clean monoclinic HfO2(001) surface, Ru atom (bonded to 4 O, and to O of the surface) of intact adsorbed RuO4, 0.95 nm⁻² coverage by r2SCAN ΔSCF on r2SCAN+rVV10 geometries (remark: not checked against measurements; the surface is metastable, as it has a lower form; a bond of the surface opens; less sure for a transition metal in a compound) -> initial-state part of the Ru 3d5/2 shift (relative to Ru bonded to 4 O in gaseous RuO4) -1.94 eV